With r²SCAN, we obtain for hexagonal Nb$_{3}$Mn$_{3}$Si$_{2}$B (space group #189) a bulk modulus of 128 GPa.

With r2SCAN+U+rVV10, we obtain for triclinic MoBr$_{4}$Cl (space group #2) a magnetization M of 0.17 μ_B/atom.

With r2SCAN+U, we obtain for rhombohedral Ac$_{4}$Mn$_{3}$PdO$_{12}$ (space group #148) a largest atomic magnetic moment of 3.70 μB, a spontaneous magnetization of 0.00 T and a lowest energy among non-FM spin configurations, referenced to FM of -26 meV per magnetic atom.

With r²SCAN, we obtain for orthorhombic Li$_{5}$NbO$_{4}$ (space group #62) a crystal density of 3.54 g/cm³, a decomposition energy (negative if stable) of 91 meV per atom and an atomization energy per atom of 4.71 eV/atom.

With r2SCAN+rVV10, we obtain for a (110)-oriented orthorhombic CsBiMn$_{4}$Te$_{3}$ surface (space group #38) a surface formation energy of 0.55 J/m².

With r²SCAN, we obtain for tetragonal BiFeO$_{4}$ (space group #109) an atomic volume of 12.1 Å³/atom.

With HSE, we obtain for tetragonal ReOCl$_{4}$ (space group #79) a calculated minimum direct energy gap of 2.01 eV.

With r²SCAN, we obtain for orthorhombic Sc$_{6}$MnNi (space group #44) an atomic volume of 20.8 Å³/atom.

Calculations on HfV2O5 (space group R-3m) with r2SCAN+U yield an atomic volume of 11.4 Å³/atom.

With r2SCAN+U+rVV10, we obtain for orthorhombic Ni$_{3}$SnO$_{5}$ (space group #29) a crystal density of 6.84 g/cm³ and a decomposition energy (negative if stable) of 37 meV per atom.

With r2SCAN+rVV10, we obtain for orthorhombic Zn$_{5}$CN$_{2}$ (space group #17) an atomic volume of 13.6 Å³/atom.

Calculations on monoclinic GeIrF$_{8}$ (space group #15) with r2SCAN+rVV10 (remark: the magnetic order is undecided) yield a magnetization M of 0.00 μ_B/atom.

With GGA-PBEsol, we obtain for monoclinic Tl$_{2}$Hg$_{3}$Te$_{4}$ (space group #15) a crystal density of 9.00 g/cm³ and a decomposition energy (negative if stable) of 12 meV per atom.

Calculations on hexagonal NbNi$_{2}$As$_{3}$ (space group #194) with r2SCAN+rVV10 yield a ΔH$_{f}$ of -0.48 eV/atom.

Calculations on monoclinic Ba$_{3}$Mn$_{3}$O$_{7}$ (space group #9) with HSE yield a mean AM spin splitting at the HSE06 level of 0.034 eV.

Calculations on cubic AuGeSb (space group #198) with r2SCAN+D4 yield a magnetization M of 0.00 μ_B/atom.